DFT results

HSE06 hybrid DFT predicts that imiterite Ag2HgS2(010) (film 15.7 angstroms in thickness) has an electron affinity of 4.4 eV.
DFT-LDA predicts that a two-dimensional structure of triclinic Bi3Sb3S4Te5 (space group P1) (1 monolayer) (remark: doubtful) has an electron affinity of 4.6 eV.
r2SCAN meta-GGA predicts that the (010) surface of MgPb3S3Se (space group Cm) (8.2 Å film) has an electron affinity of 3.1 eV.
DFT (PBEsol) predicts that a slab model of the (010) surface of BeZnSe2 (parent-cubic {110} orientation, thickness of about 8 Å, with replacement of the outermost selenium by tellurium) has an electron affinity of 3.3 eV.
r2SCAN meta-GGA gives α-copper(II) orthovanadate(001) (film 6.1 angstroms in thickness) an electron affinity of 6.3 eV.
HSE06 hybrid DFT predicts that tetragonal GaMoO4F(100) (space group P4/nmm) (film 10.2 angstroms in thickness) has an electron affinity of 4.5 eV.
HSE06 hybrid DFT predicts that rhombohedral Cd4ZnO5(11-20) (space group R3m) (film 7.0 angstroms in thickness) has an electron affinity of 4.6 eV.
DFT-LDA gives a two-dimensional structure of monoclinic MnPt2Se6 (space group C2/m) (thickness of 2 layers) an electron affinity of 5.1 eV.
mBEEF predicts that the (010) surface of Ge3SiC4 (space group Cm) (13.0 Å film) has an electron affinity of 5.1 eV.
r2SCAN meta-GGA gives tetragonal AgCd2GaSe4(100) (space group I-42m) (film 6.0 angstroms in thickness) an electron affinity of 4.4 eV.
r²SCAN+D3(BJ) gives a two-dimensional structure of monoclinic SnPtS2Se2 (space group C2/m) (1 monolayer) (remark: doubtful) an electron affinity of 4.8 eV.
DFT (PBEsol) predicts that orthorhombic Ti2N2S(010) (space group Cmc21) (film 11.8 angstroms in thickness) has an electron affinity of 3.9 eV.